Calculated properties

When the (011̄2) facet of delafossite RhCuO₂ (R3̄m, no. 166) (terminated by O over CuRh, from the bulk band edges) is calculated with DFT-r2SCAN, the ionisation energy is 5.0 eV.
We ran DFT-HSE06 on the (110) facet of clinopyroxene ZnSiO₃ (C2/c, no. 15) (terminated by O over Zn, from the bulk band edges) and found that its ionisation energy is 9.2 eV.